Calculated properties

HSE06 ΔSCF on r²SCAN geometries run on amorphous phase of InGaZnO₄ (3 K/ps quench), Ga atom (neighbours O at 1.82, 1.84 and 1.96 Å; H at 1.72 and 1.76 Å; nearest metal Zn at 2.89 Å; 1.66 Å from the defect) at an O vacancy holding two H (charge 0; as two H on metals; the missing O was bonded to 2 In, 1 Ga and 1 Zn; nearest metals Ga at 1.7 Å, Zn at 2.0 Å, In at 2.2 Å, In at 2.6 Å and Zn at 3.3 Å) (remark: not checked against measurements; a learned potential made the glass) finished: EB(Ga 2p) − ⟨EB(Ga 2p, defect-free film)⟩ = -0.19 eV